Simulation summary

At the PBEsol+DMFT level, a 2D sheet of V2PdTe6 (space group C2/m) (1L nanosheet) shows a largest lasting magnetic moment of any d shell in the paramagnetic regime of 1.259 μ_B, a max. instantaneous d moment of 2.208 μ_B and a quasiparticle mass enhancement factor m*/mb of 2.466.
According to PBEsol+DMFT, Pt14RhCr (space group P4/mmm) has a largest lasting magnetic moment of any d shell in the paramagnetic regime of 3.329 μ_B and a max. instantaneous d moment of 3.609 μ_B.
According to PBEsol+DMFT, Cu5V (space group P2/m) has a largest lasting magnetic moment of any d shell in the paramagnetic regime of 2.648 μ_B and a max. instantaneous d moment of 3.026 μ_B.
According to PBEsol+DMFT, the SnNi2LaP (100) surface (space group P4/nmm) (6.4 Å thin film) has a largest lasting magnetic moment of any d shell in the paramagnetic regime of 0.072 μ_B, a max. instantaneous d moment of 1.004 μ_B and a quasiparticle mass enhancement factor m*/mb of 1.205.
According to PBEsol+DMFT, the Al3CuNi3 (11-20) surface (space group R3m) (5.3 Å thin film) has a largest lasting magnetic moment of any d shell in the paramagnetic regime of 0.622 μ_B, a max. instantaneous d moment of 1.030 μ_B and a quasiparticle mass enhancement factor m*/mb of 2.103.
According to PBEsol+DMFT, a gallium substitutional on silicon (Ga_Si) in CoWGe2Si2 (space group P4/mmm) (doped with 25% gallium) has a largest lasting magnetic moment of any d shell in the paramagnetic regime of 0.102 μ_B and a max. instantaneous d moment of 1.366 μ_B.
According to PBEsol+DMFT, GaMn (space group R-3m) has a largest lasting magnetic moment of any d shell in the paramagnetic regime of 2.926 μ_B and a max. instantaneous d moment of 3.244 μ_B.
At the PBEsol+DMFT level, the nickel metavanadate (001) surface (space group C2/c) (8.0 Å thin film) shows a largest lasting magnetic moment of any d shell in the paramagnetic regime of 1.866 μ_B and a max. instantaneous d moment of 1.912 μ_B.